vacuum-separated Hf₀.₅Zr₀.₅O₂ (001) slab containing 6 cation layers and constructed from the monoclinic structure (space group P21/c), Hf and Zr in alternate planes, 2×1 cell, bare, doped with 2 Sm for Hf and 1 O vacancy per 53 Å² cell, dopants in the outermost cation layer at the face with the lower vacuum level before doping by r2SCAN+rVV10 (remark: not checked against measurements) → ΔE_sol for host + bixbyite Sm₂O₃ → Sm-doped host + monoclinic HfO₂ -0.408 eV per Sm, doping-induced change in the vacuum-level step (face with the higher undoped vacuum level minus face with the lower) 1.45 eV